Calculated properties

Formula; Case; Theory; Remark; Si 2p3/2 core-level binding energy (CLBE, from the surface's pre-adsorption vacuum level, aligned to one measured peak) [eV]; ΔBE(Si 2p3/2) vs. the substrate peak [eV]
Cl-terminated Si0.5Ge0.5(100)-(2×1) (one Cl per dimer atom); "surface Si atom (bonded to 2 Si and Ge, and to O of the adsorbate; 3.4 Å below the adsorbate-free surface's top heavy atom) beside reacted N2O (split into N2 (with no bond to the surface) and O (on Si)), adsorbed at an areal density of 0.82/nm²"; PBEsol ΔSCF on r2SCAN+rVV10 geometries; "one random arrangement of the alloy; other products may be lower"; 106.01; 0.65